DFT results

Ca2CrPO7 [#8], neutral O-site vacancy (VO) (site 1 of 5), 33 atoms/cell by r²SCAN+rVV10 => net spin magnetic moment per cell 5 Bohr magnetons, largest atomic spin magnetic moment 1.852 Bohr magnetons
tantalum iridium silicide TaIrSi [#62], Ti-for-Ta substitution (TiTa), on 1 of 8 sublattice sites by r²SCAN+SOC (remark: doubtful: it includes the strain energy of another functional's geometry) => substitution energy -0.64 eV
MoFe2Pt3 intermetallic [#123] by HSE => theoretical band-gap energy 0.00 eV
WRh3 intermetallic [#139], (100)-oriented surface, film 7.6 angstroms in thickness by HSE => E_vac − E_F 4.91 eV
BaSrBiAt [R3m], (11-20) surface, 10.0 Å film by HSE => surface energy per unit area 0.46 J m⁻²
scandium silver tin sulfide ScAgSnS3 [#63], (010)-oriented surface, film 13.7 angstroms in thickness by HSE => theoretical band-gap energy 1.51 eV
orthorhombic SrCuO2, (100)-oriented surface, film 8.9 angstroms in thickness by r²SCAN => near-Fermi-level density of states (DOS, window half-width ≈ 0.2 eV) 0.264 states/eV per atom
Ga4AlN2As3 [R3m], neutral As vacancy (site 2 of 3), 30-atom cell, from the pure elements by vdW-DF (remark: doubtful: it includes the strain energy of another functional's geometry) => ΔE_f 0.37 eV